compound & system & theory & remark & result \\
\hline
SiH$_{3}$-SiH$_{3}$ as a silicon cluster model, Si-Si bond oxidized by HO$_{2}$⁻(aq) & 1 further explicit water, etchant at 1 mol/L, multistep oxidation & DLPNO-CCSD(T)/CBS//B3LYP-D4 plus ωB97M-V/SMD solvation & this method missed its lab check; the change with temperature is unreliable; with so few waters the barrier may be far off & log10 of the Eyring rate per bond in s⁻¹ (80 °C, 1 mol/L of etchant) 7.2 \\
the aqueous cleavage of the Si-O bond of SiH(GeH3)2-OH (a cluster model of SiGe) by water (helped by H3PO4) & 3 further explicit waters, etchant at 1 mol/L, associative path & ωB97M-V/C-PCM//B3LYP-D4 & this method missed its lab check; the change with temperature is unreliable & log10 of the Eyring rate per bond in s⁻¹ (80 °C, 1 mol/L of etchant) 0.1; log10 of the Eyring rate per bond in s⁻¹ (160 °C, 1 mol/L of etchant) 0.6 \\
aqueous cleavage of the B-O bond of B(OH)F-OSi(OH)3 (a cluster model of borosilicate glass) by HO2⁻ (keeping its O-O bond) & 3 further explicit waters, etchant at 1 mol/L, associative path & LC-ωPBE-D3(BJ)/SMD//B3LYP-D4 & this method missed its lab check; the change with temperature is unreliable & log10 of the Eyring rate per bond in s⁻¹ (80 °C, 1 mol/L of etchant) 0.4 \\
the aqueous cleavage of the Si-Si bond of SiF3-SiH3 (a cluster model of silicon) by HF with H3O⁺ & 3 further explicit waters, etchant at 1 mol/L, its parts already together, associative path & LC-ωPBE-D3(BJ)/SMD//B3LYP-D4 & this method missed its lab check; the change with temperature is unreliable & log10 of the Eyring rate per bond in s⁻¹ (80 °C, 1 mol/L of preassociated etchant) -11.9 \\
oxidation of the Si–H bond in the silicon cluster model SiH(SiH$_{3}$)F–H by HO$_{2}$⁻ in aqueous solution & 3 further explicit waters, etchant at 1 mol/L, multistep oxidation & LC-ωPBE-D3(BJ)/SMD//B3LYP-D4 & this method missed its lab check; the change with temperature is unreliable & log10 of the Eyring rate per bond in s⁻¹ (80 °C, 1 mol/L of etchant) -0.6 \\
the aqueous cleavage of the Si-N bond of SiH(OH)2-NHSiH3 (a cluster model of silicon nitride) by water (helped by NH3) & 3 further explicit waters, etchant at 1 mol/L, associative path & ωB97M-V/C-PCM//B3LYP-D4 & this method missed its lab check; the change with temperature is unreliable; ωB97M-V's Si-N barriers are far below those from measured etch rates & log10 of the Eyring rate per bond in s⁻¹ (80 °C, 1 mol/L of etchant) 2.1 \\
neutral aqueous hydrolysis of SiH(SiH$_{3}$)F-H (a molecular model of silicon) at the Si–H bond & 3 further explicit waters, in pure water, associative path & r2SCAN-D4/SMD//B3LYP-D4 & this method missed its lab check; the change with temperature is unreliable & log10 of the Eyring rate per bond in s⁻¹ (80 °C, in pure water) 3.7; log10 of the Eyring rate per bond in s⁻¹ (160 °C, in pure water) 3.9 \\
H$_{3}$O⁺-assisted hydrolysis of Si(CH$_{3}$)(OH)$_{2}$–OSiH$_{3}$ (a cluster mimicking low-k organosilica) at the Si–O bond in water & no further explicit waters, etchant at 1 mol/L, associative path & r2SCAN-D4/SMD//B3LYP-D4 & this method missed its lab check; the change with temperature is unreliable; with so few waters the barrier may be far off & log10 of the Eyring rate per bond in s⁻¹ (80 °C, 1 mol/L of etchant) 1.0; log10 of the Eyring rate per bond in s⁻¹ (160 °C, 1 mol/L of etchant) 3.1 \\
the aqueous oxidation of the Si-Si bond of Si(SiH3)F2-SiH3 (a cluster model of silicon) by H2O2 & no further explicit waters, etchant at 1 mol/L, one-step oxidation & PBE0-D3(BJ)/SMD//B3LYP-D4 & this method missed its lab check; the change with temperature is unreliable; a closed shell was kept, though an open one is lower & log10 of the Eyring rate per bond in s⁻¹ (80 °C, 1 mol/L of etchant) -4.9 \\
aqueous oxidation of the Si-H bond of SiH-H on an edge of a ten-atom cage cut from silicon and capped with H, as on a (100) face (a cluster model of silicon) by H2SO5 & 3 further explicit waters, etchant at 1 mol/L, its parts already together, one-step oxidation & r2SCAN-D4/SMD//B3LYP-D4 & this method missed its lab check; the change with temperature is unreliable; B3LYP-D4 and ωB97M-V disagree, so the saddle may be misplaced & log10 of the Eyring rate per bond in s⁻¹ (80 °C, 1 mol/L of preassociated etchant) 0.1; log10 of the Eyring rate per bond in s⁻¹ (130 °C, 1 mol/L of preassociated etchant) 0.6 \\
aqueous oxidation of the Si-Sb bond of SiH2(OH)-SbH2 (a cluster model of antimony-doped silicon) by H2SO5 & 3 further explicit waters, etchant at 1 mol/L, its parts already together, one-step oxidation & LC-ωPBE-D3(BJ)/SMD//B3LYP-D4 & this method missed its lab check; the change with temperature is unreliable; a lower path may exist & log10 of the Eyring rate per bond in s⁻¹ (80 °C, 1 mol/L of preassociated etchant) 1.7; log10 of the Eyring rate per bond in s⁻¹ (130 °C, 1 mol/L of preassociated etchant) 2.0 \\
hydrolysis of the Si–Ge bond in the SiGe cluster model Si(OH)F$_{2}$-GeH$_{3}$ by H2O in aqueous solution & 3 further explicit waters, in pure water, associative path & ωB97M-V/C-PCM//B3LYP-D4 & this method missed its lab check; the change with temperature is unreliable; ωB97M-V's barriers for Ge and SiGe are far above those from measured etch rates & log10 of the Eyring rate per bond in s⁻¹ (80 °C, in pure water) 0.0; log10 of the Eyring rate per bond in s⁻¹ (160 °C, in pure water) 0.9 \\
the aqueous cleavage of the Si-O bond of Si(NH2)(OH)2-OSiH3 (a cluster model of silicon oxynitride) by two HF & 3 further explicit waters, etchant at 1 mol/L, its parts already together, associative path & PBE0-D3(BJ)/SMD//B3LYP-D4 & this method missed its lab check; the change with temperature is unreliable; probably overstates the barrier, as another protonated group would leave first & log10 of the Eyring rate per bond in s⁻¹ (80 °C, 1 mol/L of preassociated etchant) 5.6 \\
Si-O scission of Si(CH$_{2}$OH)(OH)$_{2}$-OSiH$_{3}$ by H2O in pure water, modelling a low-k film or a silane-derived monolayer & 3 further explicit waters, in pure water, associative path & LC-ωPBE-D3(BJ)/SMD//B3LYP-D4 & this method missed its lab check; the change with temperature is unreliable & log10 of the Eyring rate per bond in s⁻¹ (80 °C, in pure water) -0.7; log10 of the Eyring rate per bond in s⁻¹ (160 °C, in pure water) -0.1 \\
strained SiO$_{2}$ cluster model Si(OH)$_{2}$O(SiH$_{2}$O)$_{2}$ (ring), Si-O bond of Si(OH)$_{2}$-O, aqueous cleavage by H$_{3}$PO$_{4}$ with H$_{3}$O⁺ & 3 further explicit waters, etchant at 1 mol/L, its parts already together, associative path & r2SCAN-D4/SMD//B3LYP-D4 & this method missed its lab check; the change with temperature is unreliable & log10 of the Eyring rate per bond in s⁻¹ (80 °C, 1 mol/L of preassociated etchant) 1.6; log10 of the Eyring rate per bond in s⁻¹ (160 °C, 1 mol/L of preassociated etchant) 1.7 \\
Ti(OH)$_{3}$-NHTi(OH)$_{3}$ + H$_{2}$O$_{2}$ reaction (aq, Ti–N cleavage, O–O retained, cluster model of oxidized Ti nitride surface) & 3 further explicit waters, etchant at 1 mol/L, a path on which the metal first binds the new group & LC-ωPBE-D3(BJ)/SMD//B3LYP-D4 & this method missed its lab check; the change with temperature is unreliable; the metal has fewer neighbors than in many solids, so may react far more easily than its film; the metal may hold too few waters; ωB97M-V's barriers on metals are below measured ones; forms with a further bridge, which can be much lower, were left out & log10 of the Eyring rate per bond in s⁻¹ (80 °C, 1 mol/L of etchant) 7.6 \\